Simulation summary

With PET-MAD-S 1.6 (machine-learned potential), we obtain for Na3F2Cl (C2/c) a shear modulus (Hill average) of 14.15 GPa, a Young's modulus (Hill average) of 35.39 GPa, a highest zone-centre vibration of the computed cell of 326.4 cm⁻¹, an energy relative to the Immm order of -1.414 meV/atom, a Poisson's ratio (Hill average) of 0.250 and a longitudinal speed of sound in a polycrystal of 4.106 km/s.